crystal; space group; method; result; experiment
CaB2ZrO6; R-3c; hybrid DFT (HSE06); "volumetric mass density 3.601 g/cm3; mean NN distance 1.549 Å; lattice parameter a 4.909 Å; c-axis length 33.00 Å; mean Zr-site bond distance (CN = 6) 2.095 Å"; -
TaCo2Sb2; P-3m1; DFT (r2SCAN); "volumetric mass density 8.523 g/cm3; mean NN distance 2.539 Å; lattice parameter a 4.125 Å; c-axis length 7.169 Å; mean Sb-site bond distance (CN = 4) 2.654 Å"; -
Pb3S2BrCl; Cm; DFT (r2SCAN); "volumetric mass density 5.795 g/cm3; mean NN distance 2.846 Å; lattice parameter a 13.98 Å; cell parameter along the b axis 4.217 Å; c-axis length 7.972 Å; conventional-cell β 102.2 degrees"; -
Cd3Mg3Se5Te; P3m1; DFT (r2SCAN); "volumetric mass density 4.496 g/cm3; mean NN distance 2.620 Å; lattice parameter a 4.338 Å; c-axis length 21.14 Å; mean Mg-site bond distance (CN = 4) 2.633 Å"; -
ScCuS2; P3m1; hybrid DFT (HSE06); "volumetric mass density 3.893 g/cm3; mean NN distance 2.361 Å; lattice parameter a 3.742 Å; c-axis length 6.074 Å; mean Sc-site bond distance (CN = 6) 2.593 Å"; a = 3.729, c = 6.099 Å (trigonal)
Ir2PdLi3; Cmmm; DFT (r2SCAN); "volumetric mass density 11.38 g/cm3; mean NN distance 2.444 Å; lattice parameter a 4.228 Å; c-axis length 2.775 Å; mean Li-site bond distance (CN = 8) 2.543 Å"; -
AuMgCu2; P4/mmm; DFT (r2SCAN); "volumetric mass density 10.06 g/cm3; mean NN distance 2.726 Å; lattice parameter a 3.856 Å; c-axis length 3.867 Å; mean Mg-site bond distance (CN = 12) 2.729 Å"; -
Na2CdSnSeS3; P1; DFT (r2SCAN); "volumetric mass density 3.403 g/cm3; mean NN distance 2.528 Å; lattice parameter a 6.497 Å; cell parameter along the b axis 6.557 Å; c-axis length 6.891 Å; average bond length from S to its 4 closest atoms 2.627 Å"; -